Calculated properties

At the HSE06 hybrid DFT level, Pt₂Sn [P6₃/mmc] shows a computed band gap of 0.00 eV.
At the vdW-DF-cx level, ordered Zr₂Zn₀.₅Cd₀.₅ [P4/nmm] shows a computed band gap of 0.00 eV.
At the DFT (PBEsol) level, LuNi4Ga2Al [R-3m] shows a computed band gap of 0.00 eV.
In the lab, unstrained GeO2 (rutile, P42/mnm) shows an optical gap of 5.35 eV (direct-allowed transition). At the DFT (PBEsol) level, alpha-cristobalite GeO2 [P41212] (-2.4% uniaxial strain along [110], other dimensions held) shows a computed band gap of 3.38 eV.
At the HSE06 hybrid DFT level, Pb₂CdSnTe₄ [R3m] (-1.5% [0001] uniaxial strain, lateral dimensions fixed) (remark: doubtful: the cell may not be fully relaxed) shows a computed band gap of 0.55 eV.
According to HSE06 hybrid DFT, Ra4SrTe5 [R-3m] (on the lattice of Ba4SrTe5) has a computed band gap of 2.37 eV.
According to HSE06 hybrid DFT, CoPdSi [P4/nmm] has a computed band gap of 0.00 eV.
According to HISS, Ba2UMnS6 [Fm-3m] (+1.5% uniaxial strain along [110], other dimensions held) has a computed band gap of 1.16 eV.
According to DFT-LDA, TiNiGe [P6̄2m] has a computed band gap of 0.00 eV.
At the DFT (PBEsol) level, Ti₂Mo₂C₃N [R3̄m] shows a computed band gap of 0.00 eV.
At the DFT-LDA level, Ag₁₂In₃Bi [Im3̄m] shows a computed band gap of 0.00 eV.
At the HSEsol level, Lu₂Cu₂S₅ [P4₂/m] shows a computed band gap of 0.00 eV.
According to r2SCAN meta-GGA, Mn₂IrRu₂PtAl₂ [P4̄m2] (same cell size and shape as Mn₂IrCo₂PtAl₂) has a computed band gap of 0.00 eV.
According to HSE06 hybrid DFT, Co₂Pt₂Ni₃Al₇ [P4/mmm] has a computed band gap of 0.00 eV.
At the TM level, BaSrCd₂Zn₂N₄ [Amm2] shows a computed band gap of 0.00 eV.
At the HSE06 hybrid DFT level, CoCu₂Ti₄ [R3̄m] (same cell size and shape as CoCu₂Al₄) shows a computed band gap of 0.00 eV.
According to rev-vdW-DF2, Ga₂AlN₂Sb [P6₃mc] (at a pressure of 1 GPa) has a computed band gap of 0.00 eV.
According to HSE12s, Co3Pd4Ni [Pmm2] (-0.5% uniaxial strain along [010]) has a computed band gap of 0.00 eV.
At the DFT-LDA level, VSnS₂Se₂ [Pm] (+4.5% (100) biaxial strain, out-of-plane dimension fixed) shows a computed band gap of 0.00 eV.
At the HSE06 hybrid DFT level, CaTiAs₂O₈ [P3̄] shows a computed band gap of 3.81 eV.
At the TPSS level, AgP₃O₈ [C2/m] shows a computed band gap of 3.24 eV.
At the HSE06 hybrid DFT level, Fe₂TeSeS₂ [Pm] (ε_biax = +3% in the (100) plane) shows a computed band gap of 0.57 eV.
At the r2SCAN+D3(BJ) level, Ge₂S₃H₂ [R3̄] shows a computed band gap of 2.67 eV.
According to PBE0@PBE, BaSrZr₂O₆ [Imm2] has a computed band gap of 6.07 eV.